DFT results

1. Bi2O2(SO4) (C2/c): r2SCAN+rVV10 elongation of the equilibrium crystal shape 1.13, flatness of the equilibrium crystal habit 1.02, relative area of the most exposed facet family in the Wulff construction 25 %, average surface energy of the equilibrium crystal shape 0.64 J/m2, formation energy at a particle size of 5 nm -1.485 eV/atom, sphericity of the Wulff shape 0.95